Simulation summary

hexagonal La2O3 in P-3m1, Hf on La's site next to Sr on La's site, charge +1, spin 1/2, about C1 symmetry, nucleus: La with 7 O at 2.33 to 2.75 Å, 2.66 Å from the atom with the most spin by DD-PBE0 on HSE06 geometries (remark: a lower, rearranged state exists; the isotropic part lacks core polarization) -> isotropic ¹³⁹La hyperfine coupling a 6.08 MHz, axial ¹³⁹La hyperfine coupling b (A∥ = a + 2b) 17.5 MHz